Crystal, Space group, Method, Volume [Å³ per atom]
Bi₂MnInO₆, P1, r2SCAN+U, 13.6
YZn₃As₃, Pnma, DFT-r2SCAN, 20.3
Y2TaRh4Ge3, P-4m2, DFT-r2SCAN, 17.9
CaPt₄Tl, F4̄3m, DFT-r2SCAN, 18.6
Ba₂PdGa₃, Fmmm, DFT-r2SCAN, 28.1
MgMnS2, R3m, DFT-r2SCAN, 22.1
LiCa₂PuS₄, P2/m, DFT-r2SCAN, 22.5
Sc₃TiRu₄, R3̄m, DFT-r2SCAN, 15.8
PbTiF6, R-3m, DFT-r2SCAN, 13.2
TbLuCu₂O₂Se₂, P4mm, DFT-r2SCAN, 16.1
Ti6Nb2Pd, P-1, DFT-r2SCAN, 16.9
CaLaGa, Cmcm, DFT-r2SCAN, 33.0
K₂MnAuS₄, Fddd, r2SCAN+rVV10, 24.8
Ti3Pd2Zn3, Immm, DFT-r2SCAN, 15.0
Sm(CN₂)Cl, P2₁/m, DFT-r2SCAN, 14.9
Na₃Sr₂RuO₆, C2/m, DFT-r2SCAN, 14.0